* AlC3Ta4 MAX phase: DFT (PBE) (remark: without LO-TO splitting) highest zone-center phonon frequency 704 cm-1; vs experiment: highest zone-centre phonon 685 cm⁻¹ (α, highest Raman-active mode, E1g, Raman spectroscopy)